orthorhombic lanthanum yttriate by r²SCAN -> calculated density 6.00 g/cm^3, energy above the lowest-energy combination of other phases 16 meV per atom, energy of cohesion 7.08 eV atom⁻¹
phoenicochroite (dilead chromate oxide) by r²SCAN -> calculated density 6.98 g/cm^3, energy above the lowest-energy combination of other phases -30 meV per atom, energy of cohesion 4.59 eV atom⁻¹; vs measured: density = 7.01 g/cm³ (phoenicochroite)
Li3Ti2V3O10 (P-1) by r2SCAN+U -> calculated density 3.91 g/cm^3, energy above the lowest-energy combination of other phases 45 meV per atom
ErWC<sub>2</sub> (No. 62) by r²SCAN -> calculated density 12.25 g/cm^3, energy above the lowest-energy combination of other phases -5 meV per atom, density of states at the Fermi level 0.28 per eV per atom
Sr3Pt3Si (C2/m) by r²SCAN -> calculated density 8.29 g/cm^3, energy above the lowest-energy combination of other phases 53 meV per atom, energy of cohesion 4.80 eV atom⁻¹, density of states at the Fermi level 0.36 per eV per atom
Sr<sub>4</sub>Ti<sub>3</sub>O<sub>10</sub> (No. 139) by r2SCAN+U+rVV10 -> calculated density 5.09 g/cm^3, energy above the lowest-energy combination of other phases -1 meV per atom
MgCoZn (No. 74) by r²SCAN -> calculated density 5.70 g/cm^3, energy above the lowest-energy combination of other phases -2 meV per atom, energy of cohesion 2.72 eV atom⁻¹, density of states at the Fermi level 0.36 per eV per atom
ordered Mg<sub>0.5</sub>Cd<sub>0.5</sub>GeAs<sub>2</sub> (No. 82) by r2SCAN+rVV10 -> calculated density 4.90 g/cm^3, energy above the lowest-energy combination of other phases 6 meV per atom, energy of cohesion 3.18 eV atom⁻¹
Cs2Pd3Bi2 (C2/m) by r2SCAN+rVV10 -> calculated density 7.68 g/cm^3, energy above the lowest-energy combination of other phases 40 meV per atom, energy of cohesion 3.21 eV atom⁻¹, density of states at the Fermi level 0.40 per eV per atom
HgP<sub>2</sub> (No. 164) by r2SCAN+D4 -> calculated density 6.29 g/cm^3, energy above the lowest-energy combination of other phases 41 meV per atom
LaAuSn (No. 186) by r²SCAN -> calculated density 9.53 g/cm^3, energy above the lowest-energy combination of other phases -80 meV per atom, energy of cohesion 4.49 eV atom⁻¹, density of states at the Fermi level 0.11 per eV per atom
double perovskite Sr<sub>2</sub>CrTaO<sub>6</sub> by r²SCAN -> calculated density 6.83 g/cm^3, energy above the lowest-energy combination of other phases -63 meV per atom, energy of cohesion 6.36 eV atom⁻¹
mercuric molybdate (HgMoO<sub>4</sub>) (No. 15) by r²SCAN -> calculated density 7.24 g/cm^3, energy above the lowest-energy combination of other phases -63 meV per atom, energy of cohesion 4.49 eV atom⁻¹
La<sub>5</sub>CoIn<sub>2</sub> (No. 55) by r²SCAN -> calculated density 6.45 g/cm^3, energy above the lowest-energy combination of other phases 45 meV per atom, energy of cohesion 4.01 eV atom⁻¹, density of states at the Fermi level 0.88 per eV per atom
In<sub>4</sub>SbS<sub>8</sub> (No. 8) by r2SCAN+rVV10 -> calculated density 4.26 g/cm^3, energy above the lowest-energy combination of other phases 117 meV per atom, energy of cohesion 3.47 eV atom⁻¹, density of states at the Fermi level 0.05 per eV per atom
Ruddlesden-Popper Sr2TiO4 (I4/mmm) by r²SCAN -> calculated density 5.01 g/cm^3, energy above the lowest-energy combination of other phases -11 meV per atom, energy of cohesion 6.15 eV atom⁻¹; vs measured: density = 4.7 g/cm³